Computed values

Within r²SCAN+rVV10, C16H13N3 (space group #2) is found to have a K/G of 2.16, a P-wave velocity V_P of 3.82 km/s, a speed of sound (transverse waves) of 2.05 km/s, an average speed of sound of 2.28 km/s, a Debye temperature T_D of 326 K and a κ_min of 1.0 W/m·K.
Within r2SCAN meta-GGA, Sr6RhRu2O12 (space group C2/m) is found to have a K/G of 1.88, a P-wave velocity V_P of 6.39 km/s, a speed of sound (transverse waves) of 3.57 km/s, an average speed of sound of 3.97 km/s, a Debye temperature T_D of 494 K and a κ_min of 1.3 W/m·K.
Mn2O4Zn (space group #141) was studied in r²SCAN+U, where its K/G equals 2.46, its P-wave velocity V_P equals 6.80 km/s, its speed of sound (transverse waves) equals 3.49 km/s, its average speed of sound equals 3.91 km/s, its Debye temperature T_D equals 526 K and its κ_min equals 1.6 W/m·K.
orthorhombic CaHfO3 (space group #62) was studied in r2SCAN meta-GGA, where its K/G equals 1.68, its P-wave velocity V_P equals 6.61 km/s, its speed of sound (transverse waves) equals 3.81 km/s, its average speed of sound equals 4.23 km/s, its Debye temperature T_D equals 540 K and its κ_min equals 1.5 W/m·K.
Within r2SCAN meta-GGA, CrCoRh2 (space group I4/mmm) (remark: metallic, and in good metals electrons carry most of the heat) is found to have a K/G of 1.72, a P-wave velocity V_P of 5.86 km/s, a speed of sound (transverse waves) of 3.35 km/s, an average speed of sound of 3.72 km/s, a Debye temperature T_D of 470 K and a κ_min of 1.3 W/m·K.
Within r2SCAN meta-GGA, IrNiRuTa (space group #47) (remark: metallic, and in good metals electrons carry most of the heat) is found to have a K/G of 1.88, a P-wave velocity V_P of 5.62 km/s, a speed of sound (transverse waves) of 3.14 km/s, an average speed of sound of 3.50 km/s, a Debye temperature T_D of 433 K and a κ_min of 1.1 W/m·K.
La2PdGe (space group P21/m) was studied in r2SCAN meta-GGA (remark: metallic, and in good metals electrons carry most of the heat), where its K/G equals 2.71, its P-wave velocity V_P equals 3.70 km/s, its speed of sound (transverse waves) equals 1.84 km/s, its average speed of sound equals 2.06 km/s, its Debye temperature T_D equals 205 K and its κ_min equals 0.46 W/m·K.
C9H9ClO3 (space group #4) was studied in r²SCAN+rVV10, where its K/G equals 2.56, its P-wave velocity V_P equals 3.43 km/s, its speed of sound (transverse waves) equals 1.74 km/s, its average speed of sound equals 1.95 km/s, its Debye temperature T_D equals 272 K and its κ_min equals 0.84 W/m·K.
As3La6SbSe2 (space group #12) was studied in r²SCAN+rVV10 (remark: metallic, and in good metals electrons carry most of the heat), where its K/G equals 1.72, its P-wave velocity V_P equals 4.48 km/s, its speed of sound (transverse waves) equals 2.57 km/s, its average speed of sound equals 2.85 km/s, its Debye temperature T_D equals 273 K and its κ_min equals 0.56 W/m·K.
FeHf2Nb (space group #123) was studied in r2SCAN meta-GGA (remark: metallic, and in good metals electrons carry most of the heat), where its K/G equals 2.42, its P-wave velocity V_P equals 4.28 km/s, its speed of sound (transverse waves) equals 2.21 km/s, its average speed of sound equals 2.47 km/s, its Debye temperature T_D equals 282 K and its κ_min equals 0.71 W/m·K.
Within r²SCAN+rVV10, Ba2Cd2Sb3 (space group C2/m) is found to have a K/G of 1.66, a P-wave velocity V_P of 3.41 km/s, a speed of sound (transverse waves) of 1.97 km/s, an average speed of sound of 2.19 km/s, a Debye temperature T_D of 202 K and a κ_min of 0.39 W/m·K.
AlMgNi (space group #74) was studied in r2SCAN meta-GGA (remark: metallic, and in good metals electrons carry most of the heat), where its K/G equals 1.46, its P-wave velocity V_P equals 7.05 km/s, its speed of sound (transverse waves) equals 4.22 km/s, its average speed of sound equals 4.67 km/s, its Debye temperature T_D equals 569 K and its κ_min equals 1.4 W/m·K.
Hg2CdS3 (space group Cc) was studied in r²SCAN+rVV10, where its K/G equals 4.43, its P-wave velocity V_P equals 3.49 km/s, its speed of sound (transverse waves) equals 1.46 km/s, its average speed of sound equals 1.65 km/s, its Debye temperature T_D equals 167 K and its κ_min equals 0.41 W/m·K.
ErP2Se6Tl (space group #4) was studied in r²SCAN+rVV10, where its K/G equals 1.87, its P-wave velocity V_P equals 2.95 km/s, its speed of sound (transverse waves) equals 1.65 km/s, its average speed of sound equals 1.83 km/s, its Debye temperature T_D equals 185 K and its κ_min equals 0.40 W/m·K.
Within r2SCAN meta-GGA, AgZn2WO6 (space group P1) is found to have a K/G of 2.32, a P-wave velocity V_P of 4.63 km/s, a speed of sound (transverse waves) of 2.42 km/s, an average speed of sound of 2.71 km/s, a Debye temperature T_D of 350 K and a κ_min of 0.99 W/m·K.
Within r2SCAN meta-GGA, AuCu6Si2 (space group #12) (remark: metallic, and in good metals electrons carry most of the heat) is found to have a K/G of 3.24, a P-wave velocity V_P of 4.70 km/s, a speed of sound (transverse waves) of 2.20 km/s, an average speed of sound of 2.47 km/s, a Debye temperature T_D of 313 K and a κ_min of 0.91 W/m·K.
TbS2 (space group P21/c) was studied in r2SCAN meta-GGA, where its K/G equals 1.78, its P-wave velocity V_P equals 5.01 km/s, its speed of sound (transverse waves) equals 2.84 km/s, its average speed of sound equals 3.15 km/s, its Debye temperature T_D equals 344 K and its κ_min equals 0.80 W/m·K.
La4Zr3O12 (space group P1) was studied in r2SCAN meta-GGA, where its K/G equals 2.07, its P-wave velocity V_P equals 5.47 km/s, its speed of sound (transverse waves) equals 2.97 km/s, its average speed of sound equals 3.31 km/s, its Debye temperature T_D equals 402 K and its κ_min equals 1.1 W/m·K.
Within r²SCAN+rVV10, Ba2CaIn2P4 (space group #12) is found to have a K/G of 1.74, a P-wave velocity V_P of 4.32 km/s, a speed of sound (transverse waves) of 2.47 km/s, an average speed of sound of 2.74 km/s, a Debye temperature T_D of 273 K and a κ_min of 0.58 W/m·K.
Cl6K3Mo (space group #14) was studied in r²SCAN+U+rVV10, where its K/G equals 2.11, its P-wave velocity V_P equals 3.73 km/s, its speed of sound (transverse waves) equals 2.01 km/s, its average speed of sound equals 2.24 km/s, its Debye temperature T_D equals 223 K and its κ_min equals 0.48 W/m·K.
Pt8Te (space group I4/mmm) was studied in r2SCAN meta-GGA (remark: metallic, and in good metals electrons carry most of the heat), where its K/G equals 5.12, its P-wave velocity V_P equals 3.91 km/s, its speed of sound (transverse waves) equals 1.54 km/s, its average speed of sound equals 1.74 km/s, its Debye temperature T_D equals 206 K and its κ_min equals 0.61 W/m·K.
HgSnYb (space group #186) was studied in r2SCAN meta-GGA (remark: metallic, and in good metals electrons carry most of the heat), where its K/G equals 2.15, its P-wave velocity V_P equals 2.88 km/s, its speed of sound (transverse waves) equals 1.54 km/s, its average speed of sound equals 1.72 km/s, its Debye temperature T_D equals 174 K and its κ_min equals 0.38 W/m·K.
Within r2SCAN meta-GGA, CaCu3P2 (space group #12) (remark: metallic, and in good metals electrons carry most of the heat) is found to have a K/G of 1.92, a P-wave velocity V_P of 5.62 km/s, a speed of sound (transverse waves) of 3.12 km/s, an average speed of sound of 3.47 km/s, a Debye temperature T_D of 419 K and a κ_min of 1.1 W/m·K.
Within r2SCAN meta-GGA, CoInY4 (space group #216) (remark: metallic, and in good metals electrons carry most of the heat) is found to have a K/G of 1.94, a P-wave velocity V_P of 4.01 km/s, a speed of sound (transverse waves) of 2.22 km/s, an average speed of sound of 2.47 km/s, a Debye temperature T_D of 248 K and a κ_min of 0.53 W/m·K.